DFT results

tetragonal ordered Cd0.25Zn0.75Se in #115, Sb at the Se position (Sb_Se) (next to 4 Zn), sublattice concentration 1/16 | vdW-DF2 (remark: doubtful: it includes the strain energy of another functional's geometry) | substitution energy E_sub: 2.06 eV
orthorhombic TaMoW2B2 in #65 | PET-OMat-S (machine-learned potential) | average volume per atom: 12.7 A^3/atom